Computed values

| formula | system | functional | remark | infrared band strength per cell for out-of-plane polarisation [km/mol] |
|---|---|---|---|---|
| amorphous SiO2 with 4.1 OH per nm² | band of the bend of OH bonded to Si (mixed with the motion of the slab's own bonds; the lower in wavenumber of 2 such; one mode per cell) at the reacting site before the step O-H* + SiCl4 → O-SiCl3* + HCl, 1.5 nm² cell | r2SCAN+rVV10 | not checked against measurements; one small patch, and a learned potential made the glass; less sure, as it couples to atoms that were held | 20 |